First-principles data

Crystal, Symmetry, System, Functional, Remark, Result, experiment
K2O6SbTa, "Fm-3m, no. 225", "N incorporated on the O sublattice (N(O)), 1-in-24 replacement", optB88-vdW, -, calculated largest energy gap near the Fermi level 1.878 eV; calculated HOMO-LUMO energy gap ΔEHL 0.000 eV, -
Cd2Te3Zn, "I-4m2, no. 119", "(100) slab, 9.0 Å thick film", HSE06, -, calculated energy gap 2.35 eV, -
hexagonal close-packed Tc, -, "(10-10) slab, 11.8 Å thick film", PBEsol, -, density of states within about 0.2 eV of the Fermi energy 0.964 states/eV per atom, -
O4SiTi, "C2, no. 5", "Zr incorporated on the Ti sublattice (Zr(Ti)), 1-in-6 replacement", PBEsol, -, lattice parameter a 9.182 Å; b-axis lattice constant 5.179 Å; lattice constant c 9.237 Å; mean distance between the dopant and its 4 nearest neighbours 1.949 Å; lattice volume change on a per-atom basis 0.970 %, -
Ni2O8SiTiZn2, "Imm2, no. 44", -, PBEsol, -, compression modulus 197 GPa, -
BGaN2, "P3m1, no. 156", "(11-20) slab, 5.7 Å thick film", r²SCAN+rVV10, doubtful: it includes the strain energy of another functional's geometry, surface formation energy 0.46 J/m2, -
Co3Pd, "Imm2, no. 44", -, PBE, -, density of states within about 0.2 eV of the Fermi energy 0.914 states/eV per atom; mean Fermi velocity ⟨vF⟩ 3.308 10⁵ m/s; electron spin polarization in an energy window around EF -69.96 %; largest local spin magnetic moment μ_spin 1.748 μB, -
ordered Ge0.5SiSn0.5C, "P3m1, no. 156", "B incorporated on the C sublattice (B(C)) (site 4 of 4), 1-in-12 replacement", r²SCAN, -, energy of substitution -0.21 eV, -
In2GaN3, P63mc, "O substituting for N (next to 1 Ga and 3 In), 1 in 18", MACE-MPA-0+D3(BJ) (machine-learned potential), -, energy of substitution -2.69 eV, -
GeSiCSn, P3m1, "neutral Si vacancy (next to 1 C), 32-atom cell", PBEsol, "doubtful: the moment doesn't fit the electron count, so bands are partly filled on this k-mesh", total spin moment ms of the cell 0.559 μB; largest local spin magnetic moment μ_spin 0.155 μB, -
ordered Sn0.5Ge0.5Sb2Se4, "C2/m, no. 12", "2D form, 2L", rVV10, -, mean NN distance 2.857 Å; distance between the outermost atomic planes 23.45 Å; mean interlayer distance 13.04 Å, -
In3Ga2As3Sb2, R3m, -, PBE, -, E_f -0.19 eV/atom, -
ordered In0.5Ga0.5S0.5Te0.5, "Pmn21, no. 31", "(100) slab, 4.1 Å thick film", LDA, -, E_vac − E_CBM 5.00 eV, -
ordered Sn0.5Ge0.5O2, "P21/c, no. 14", "(010) slab, 9.8 Å thick film", HSE06@PBE, -, valence band maximum below the vacuum level 9.00 eV, -
PtPdSi2, Pmn21, -, PET-MAD-S 1.6 (machine-learned potential), -, E_f -0.62 eV/atom, -
InGaPAs, Cm, -, PBEsol, -, mean atomic volume 24.0 Å³/atom, -
ordered ScIn0.5Ga0.5O3, "R3, no. 146", "neutral O self-interstitial (O(i)), periodic cell with 40 atoms", AM05, -, calculated largest energy gap near the Fermi level 3.013 eV; calculated HOMO-LUMO energy gap ΔEHL 3.013 eV, -
BaAl4, I4/mmm, "Si substituting for Al (5-fold site), 1 in 20", PBEsol, -, density of states within about 0.4 eV of the Fermi energy 0.319 states/eV per atom, -
BiSb3Te6, -, sheet, r²SCAN, doubtful: it includes the strain energy of another functional's geometry, E_f -0.14 eV/atom, -
NbAsP, C2/m, "O substituting for P, 1 in 12", r²SCAN, -, density of states within about 0.4 eV of the Fermi energy 0.173 states/eV per atom, -
ordered Sc0.5Al0.5N, "R-3m, no. 166", "neutral antisite Al on the Sc sublattice (Al(Sc)), +2% equibiaxial strain in (0001) ∥ cubic {111}, supercell size: 32 atoms, pure elemental reservoirs", r²SCAN, doubtful: it includes the strain energy of another functional's geometry, defect formation enthalpy ΔHf 1.70 eV, -
Br2MgNa4Te2, "I4/mmm, no. 139", -, r²SCAN, -, calculated energy gap 1.06 eV, -
OZn, -, "(10-10) slab, 11.2 Å thick film", PBE, -, E_vac − E_CBM 4.86 eV, "electron affinity = 4.6 eV (single crystal, (10-10) face, sputtered and annealed, extrapolated to time zero after annealing, ARUPS)"
CdMn3Te4, "P-3m1, no. 164", "(10-10) slab, 7.3 Å thick film", PET-OMat-S (machine-learned potential), not the ground state, surface formation energy 0.25 J/m2, -
H2Ti, -, "(111) thin film, ~10 Å thick, outermost H replaced by F", PBEsol, -, density of states within about 0.2 eV of the Fermi energy 0.695 states/eV per atom, -
MoS5SeW2, "Cm, no. 8", "2D form, 2L", PET-OMat-S+D3(BJ) (machine-learned potential), -, energy of cleavage 0.54 J/m2, -
Cd3Mg2Te6Zn, "P2, no. 3", "In incorporated on the Cd sublattice (In(Cd)) (site 1 of 2), 1-in-6 replacement", PBE, -, lattice parameter a 6.569 Å; b-axis lattice constant 6.565 Å; lattice constant c 10.29 Å; mean distance between the dopant and its 4 nearest neighbours 2.962 Å; lattice volume change on a per-atom basis 1.582 %, -
ordered CdS0.25Se0.25Te0.5, "R3m, no. 160", "neutral antisite S on the Se sublattice (S(Se)), periodic cell with 32 atoms", PBEsol+D3(BJ), -, calculated HOMO-LUMO energy gap ΔEHL 0.000 eV, -
CoAg, P63/mmc, "(10-10) surface, 6.9 Å film", PBEsol, -, total magnetic moment per atom 0.86 μB/atom, -
C3NbTa2, "C2/m, no. 12", "(100) slab, 6.7 Å thick film", PBEsol, -, mean NN distance 2.149 Å; vertical distance between the film's topmost and bottommost nuclei 4.597 Å; minimum distance between any two atoms 2.068 Å, -
M-type LuO4Ta, -, "(010) slab, 5.4 Å thick film", SevenNet-0 (machine-learned potential), -, surface formation energy 1.24 J/m2, -
ordered Ge0.5Si0.5O2, "C2, no. 5", -, PBE, -, E_f -2.13 eV/atom, -